DFT results

When hexagonal CoGa2Al6 (space group No. 189) is calculated with HSE03+SOC, the DOS within ~0.2 eV of EF is 0.248 states/eV per atom. We ran PET-OMat-S (machine-learned potential) on Ta2Ir3Co3 (space group P-6m2) and found that its G_Hill is 130.2 GPa, its Young's modulus E in the Hill approximation is 335.0 GPa, its C11 is 460.6 GPa, its C12 is 174.9 GPa, its C13 is 152.5 GPa and its C33 is 474.2 GPa. We ran r2SCAN meta-GGA on Ag2CaCl4 (space group C2/m) (on the lattice of Ag2CaBr4) and found that its average nearest-neighbour interatomic distance is 2.628 Å and its average first-shell bond length around the Cl site is 2.776 Å. When rhombohedral TiFeO3 (space group No. 166) (lattice fixed to that of TiRuO3) is calculated with v2-sregTM, the total magnetic moment per atom is 0.54 μ_B/atom.